[r2SCAN meta-GGA] YZrB4 in P6/mmm (remark: metallic, and in good metals electrons carry most of the heat): electron thermal conductivity ke at room temperature (WF law) = 80 W/(m K), Pugh's ratio B/G = 1.00, P-wave velocity VP = 9.21 km s⁻¹, transverse speed of sound = 6.02 km s⁻¹, average speed of sound = 6.60 km s⁻¹, Debye temperature = 880 K, κph,min = 2.4 W/(m K)